First-principles data

We ran BEEF-vdW on CuS (C2/c) (remark: doubtful: it relaxed to a cell whose proportions differ from the given one's by over 8%) and found that its density of states within about 0.4 eV of the Fermi level is 0.407 states/eV per atom.